Simulation summary

formula	symmetry	theory	total magnetic moment per atom [μB per atom]
Al5 Ir3	P6$_3$/mcm, hexagonal	DFT-r2SCAN	0.00